The (H_i–Li_Al) defect complex in aluminum nitride (charge +1, spin 1, about Cs symmetry, nucleus: Al with 4 N at 1.86 to 1.94 Å and 1 Li at 2.54 Å, 1.94 Å from the atom with the most spin, mean of 2 alike) was studied in PBEsol on HSE06 geometries (remark: the ground state is unsure; the isotropic part lacks core polarization), where its isotropic ²⁷Al hyperfine coupling a equals -9.47 MHz and its axial ²⁷Al hyperfine coupling b (A∥ = a + 2b) equals 0.65 MHz.